## SnPtTe₄ (tin platinum telluride) (space group P-3m1)
r2SCAN+rVV10 results
wavenumber of the lowest-lying optical phonon at the Brillouin zone centre (negative if imaginary): 29.15 1/cm

## CdSnI₄ (cadmium tin iodide), two-dimensional crystal
DFT-PBE results
ionization energy: 5.82 eV

## NbWO₅ (niobium tungsten oxide) (space group I4mm), keeping the ZrWO₅ lattice
DFT-PBEsol results
electronic DOS in a window of about ±0.2 eV centered on the Fermi energy: 0.298 states/eV per atom

## MnPtSb (space group F-43m)
optB86b-vdW results
electronic DOS in a window of about ±0.2 eV centered on the Fermi energy: 0.278 states/eV per atom
average Fermi velocity: 7.414 10⁵ m/s
degree of spin polarisation around EF: 80.41 %
largest local magnetic moment (spin contribution): 3.793 Bohr magnetons
measured: ordered moment 4.02 μB (half-Heusler, for Mn, spin moment only, XMCD sum rules)

## ThTe₂I₂, two-dimensional crystal
DFT-PBEsol results
ionization energy: 5.47 eV

## MgZn2O3 (space group Cm), Cm order with 39% unlike pairs
DFT-r2SCAN results
remark: doubtful: it includes the strain energy of another functional's geometry
formation energy from the elements: -2.08 eV per atom

## phoenicochroite (CrPb₂O₅), +1.6% uniaxial deformation along [100]
DFT-PBEsol results
wavenumber of the lowest-lying optical phonon at the Brillouin zone centre (negative if imaginary): 34.56 1/cm
average ε∞: 5.402
zero-frequency electronic refractive index (directional average): 2.324
measured: unstrained CrPb2O5 (phoenicochroite, C2/m): refractive index 2.65 (at 589 nm, greatest principal value)

## intermetallic Hf₂Au (space group I4/mmm)
DFT-PBEsol results
wavenumber of the lowest-lying optical phonon at the Brillouin zone centre (negative if imaginary): 84.59 1/cm

## ordered Sn₀.₂₅Ge₀.₆₂₅Si₀.₁₂₅ (space group C2)
DFT-PBEsol results
lattice constant a: 8.308 Å
b: 11.63 Å
lattice constant c: 5.877 Å
ρ_calc: 5.198 g/cc
avg. NN distance rNN: 2.479 Å

## ZrNbMo₂N₄ (zirconium niobium molybdenum nitride) (space group P2/m), (001)-plane biaxial strain: +0.75%
DFT-r2SCAN results
volume per atom: 10.8 Å^3/atom

## ordered Cd₀.₇₅Zn₀.₂₅Br₂, two-dimensional crystal
AM05 results
CBM effective mass: 0.39 mₑ

## LiInO2 (space group I41/amd), -3.6% biaxial strain in the (001) plane, other dimensions held
DFT-PBEsol results
total energy per atom referenced to zero strain: 36.08 meV/atom
direction-averaged in-plane stress σip (positive for tension): -15.87 GPa

## PtNiSi (platinum nickel silicide) (space group I-4m2)
revPBE results
electronic DOS in a window of about ±0.2 eV centered on the Fermi energy: 0.500 states/eV per atom
average Fermi velocity: 5.717 10⁵ m/s

## zirconium silicate (ZrSiO₄) (space group F222)
WC results
remark: doubtful: it includes the strain energy of another functional's geometry
formation energy from the elements: -2.97 eV per atom
measured: ZrSiO4 (zircon, I41/amd): formation enthalpy -2023.8 kJ/mol (298 K)

## HfZr3O8 (space group Cmmm)
DFT-PBEsol results
remark: doubtful
mh* (harmonic average over directions): 0.704 mₑ

## ordered Ta₀.₅Nb₀.₅N (space group Imm2), (001)-plane biaxial strain: +3%
DFT-PBEsol results
computed lowest direct band-gap energy E_dir: 0.393 eV